Simulation summary

Task: estimate the ωB97M-V without VV10//ωB97X-D3(BJ) result for gaseous GeH3Br (name: bromogermane).
Answer: μ_tot 1.94 D

Q: What does ωB97M-V without VV10//ωB97X-D3(BJ) give for gaseous AlCl2(NH2) (name: amidodichloroaluminium)?
A: The μ_tot is 2.25 D.

Q: What does ωB97M-V without VV10//ωB97X-D3(BJ) give for gaseous SnMe(NMe2)3 (name: tris(dimethylamido)(methyl)tin)?
A: The μ_tot is 1.08 D.

Q: What does scalar-relativistic r2SCAN give for a pair of neutral S and Xe atoms in vacuum (positive sign corresponds to δ+ on Xe, lowest electronic state obtained)?
A: The dipole moment function μ(R) at R = 1.2 Å is 0.14 D, the dipole moment function μ(R) at R = 1.3 Å is 0.42 D, the dipole moment function μ(R) at R = 1.4 Å is 0.86 D, the dipole moment function μ(R) at R = 1.5 Å is 1.35 D, the dipole moment function μ(R) at R = 1.6 Å is 1.85 D and the dipole moment function μ(R) at R = 1.8 Å is 2.71 D.

Task: estimate the ωB97M-V without VV10//ωB97X-D3(BJ) result for gaseous GeMe3(NH2) (name: aminotrimethylgermane).
Answer: μ_tot 1.02 D

Task: estimate the ωB97M-V without VV10//ωB97X-D3(BJ) result for gaseous RhClBr2 (name: dibromochlororhodium) (remark: a ground state's spin is unsure).
Answer: μ_tot 2.14 D

Task: estimate the scalar-relativistic r2SCAN result for a pair of neutral N and Hf atoms in vacuum (positive sign corresponds to δ+ on Hf, lowest electronic state obtained).
Answer: dipole moment function μ(R) at R = 0.2 Å 1.01 D, dipole moment function μ(R) at R = 0.25 Å 1.15 D, dipole moment function μ(R) at R = 0.3 Å 1.12 D, dipole moment function μ(R) at R = 0.35 Å 0.58 D, dipole moment function μ(R) at R = 0.4 Å -0.16 D and dipole moment function μ(R) at R = 0.45 Å -1.58 D

Task: estimate the ωB97M-V without VV10//ωB97X-D3(BJ) result for gaseous TaCl5(NH3) (name: amminepentachlorotantalum).
Answer: μ_tot 4.21 D

Task: estimate the PBE0-D3(BJ) result for gaseous Y(iBu)Cl2.
Answer: molecular dipole 4.17 D, energy of the highest occupied molecular orbital -6.75 eV, theoretical HOMO-LUMO separation 4.84 eV, zero-point energy (ZPE) 318.8 kJ mol⁻¹, standard molar entropy at 298 K 441 J/(mol K) and ω of the strongest IR band (harmonic) 358 cm⁻¹

Q: What does scalar-relativistic r2SCAN give for a pair of neutral Mn and Pb atoms in vacuum (positive sign corresponds to δ+ on Pb, lowest electronic state obtained)?
A: The dipole moment function μ(R) at R = 1.4 Å is -0.82 D, the dipole moment function μ(R) at R = 1.5 Å is 0.25 D, the dipole moment function μ(R) at R = 1.6 Å is 0.26 D, the dipole moment function μ(R) at R = 1.8 Å is -0.62 D, the dipole moment function μ(R) at R = 2 Å is -1.46 D and the dipole moment function μ(R) at R = 2.2 Å is -1.82 D.

Q: What does scalar-relativistic r2SCAN give for an isolated pair of neutral Ne and P atoms (lowest electronic state found, positive if the P end is positive)?
A: The dipole moment function μ(R) at R = 0.8 Å is -4.42 D, the dipole moment function μ(R) at R = 0.9 Å is -4.59 D, the dipole moment function μ(R) at R = 1 Å is -4.57 D, the dipole moment function μ(R) at R = 1.1 Å is -4.39 D, the dipole moment function μ(R) at R = 1.2 Å is -4.11 D and the dipole moment function μ(R) at R = 1.3 Å is -3.76 D.

Q: What does PBE0-D3(BJ) give for gaseous AsH2(iBu)?
A: The molecular dipole is 1.06 D, the energy of the highest occupied molecular orbital is -7.17 eV, the theoretical HOMO-LUMO separation is 6.87 eV, the zero-point energy (ZPE) is 361.8 kJ mol⁻¹, the standard molar entropy at 298 K is 364 J/(mol K) and the ω of the strongest IR band (harmonic) is 2194 cm⁻¹.

Task: estimate the ωB97X-D3(BJ) result for gaseous Zn(C2H5)I.
Answer: μ_tot 2.20 D

Task: estimate the ωB97M-V without VV10//ωB97X-D3(BJ) result for gaseous TeO (name: tellurium monoxide).
Answer: μ_tot 3.12 D

Task: estimate the PBE0-D3(BJ) result for gaseous PH2Et.
Answer: molecular dipole 1.33 D, energy of the highest occupied molecular orbital -7.12 eV, theoretical HOMO-LUMO separation 6.87 eV, zero-point energy (ZPE) 218.7 kJ mol⁻¹, standard molar entropy at 298 K 289 J/(mol K) and ω of the strongest IR band (harmonic) 2385 cm⁻¹

Task: estimate the rev-vdW-DF2 result for gaseous Hf(C13H14Si)(NMe2)2 (C13H14Si has SMILES c1c[cH-]c([Si]2(c3cc[cH-]c3)CCC2)c1) (from the crystal with space group P-1, 2 formula units per primitive cell, hypothetical packing copied from the Zr analogue).
Answer: total dipole moment μ_tot 0.13 D, ⟨Hf–N⟩ 2.075 Å and ⟨Hf–C⟩ 2.556 Å

Q: What does PBE0-D3(BJ) give for gaseous Ta(NMe2)5?
A: The molecular dipole is 0.72 D, the energy of the highest occupied molecular orbital is -5.47 eV, the theoretical HOMO-LUMO separation is 5.19 eV, the zero-point energy (ZPE) is 1076.7 kJ mol⁻¹, the standard molar entropy at 298 K is 671 J/(mol K) and the ω of the strongest IR band (harmonic) is 2969 cm⁻¹.

Task: estimate the rev-vdW-DF2 result for gaseous Hf(C8H14NO2)2(OiPr)2 (C8H14NO2 has SMILES CCN(CC)C(=O)C=C(C)[O-]) (from the crystal with space group P21/c, 4 formula units per primitive cell, hypothetical packing copied from the Zr analogue).
Answer: total dipole moment μ_tot 8.59 D and ⟨Hf–O⟩ 2.076 Å

Task: estimate the PBE0-D3(BJ) result for gaseous RuO2.
Answer: magnitude of the electric dipole moment, μ 1.71 D, HOMO level -7.86 eV, theoretical HOMO/LUMO gap, ΔE(H-L) 3.71 eV, zero-point energy (ZPE) 13.2 kJ mol⁻¹ and standard molar entropy at 298 K 265 J/(mol K)

Q: What does PBE0-D3(BJ) give for gaseous Mg(OSiMe3)2?
A: The molecular dipole is 0.01 D, the energy of the highest occupied molecular orbital is -7.55 eV, the theoretical HOMO-LUMO separation is 6.23 eV, the zero-point energy (ZPE) is 604.2 kJ mol⁻¹, the standard molar entropy at 298 K is 593 J/(mol K) and the ω of the strongest IR band (harmonic) is 1103 cm⁻¹.

Q: What does scalar-relativistic r2SCAN give for a pair of neutral Be and P atoms in vacuum (positive sign corresponds to δ+ on P, lowest electronic state obtained)?
A: The dipole moment function μ(R) at R = 0.07 Å is 3.69 D, the dipole moment function μ(R) at R = 0.1 Å is 4.85 D, the dipole moment function μ(R) at R = 0.125 Å is 4.98 D, the dipole moment function μ(R) at R = 0.15 Å is 4.30 D, the dipole moment function μ(R) at R = 0.2 Å is -1.52 D and the dipole moment function μ(R) at R = 0.25 Å is -0.45 D.

Q: What does scalar-relativistic r2SCAN give for an isolated pair of neutral O and Si atoms (lowest electronic state found, positive if the Si end is positive)?
A: The dipole moment function μ(R) at R = 0.8 Å is 1.10 D, the dipole moment function μ(R) at R = 0.9 Å is 1.35 D, the dipole moment function μ(R) at R = 1 Å is 1.52 D, the dipole moment function μ(R) at R = 1.1 Å is 1.74 D, the dipole moment function μ(R) at R = 1.2 Å is 2.01 D and the dipole moment function μ(R) at R = 1.3 Å is 2.30 D.

Q: What does PBE0-D3(BJ) give for gaseous As(OH)2?
A: The molecular dipole is 1.95 D, the energy of the highest occupied molecular orbital is -5.49 eV, the theoretical HOMO-LUMO separation is 3.43 eV, the zero-point energy (ZPE) is 69.4 kJ mol⁻¹, the standard molar entropy at 298 K is 310 J/(mol K) and the ω of the strongest IR band (harmonic) is 661 cm⁻¹.

Q: What does ωB97M-V without VV10//ωB97X-D3(BJ) give for gaseous ZrCl3(NMe2) (name: trichloro(dimethylamido)zirconium)?
A: The μ_tot is 3.63 D.